Simulation summary

1. benzotriazole adsorbed on bare θ-TaN(0001), ending in Ta, adsorbed without dissociation, 1.12/nm²: r2SCAN+rVV10 (remark: the surface is metastable, as it has a lower form) shortest C(adsorbate)-Ta(surface) bond length 2.15 Å, shortest N(adsorbate)-Ta(surface) bond length 2.08 Å, shortest H(adsorbate)-Ta(surface) bond length 2.26 Å, maximum change in N–N bond length upon adsorption 0.157 Å, maximum change in C–C bond length upon adsorption 0.125 Å, largest adsorption-induced change in C-N bond length 0.099 Å
2. Zr(NMe2)4 adsorbed on bare Ta(110), adsorbed without dissociation, 0.81/nm²: r2SCAN+rVV10 shortest C(adsorbate)-Ta(surface) bond length 2.78 Å, shortest N(adsorbate)-Ta(surface) bond length 2.26 Å, largest adsorption-induced change in Zr-N bond length 0.165 Å, largest adsorption-induced change in C-N bond length 0.032 Å, largest adsorption-induced change in C-H bond length 0.020 Å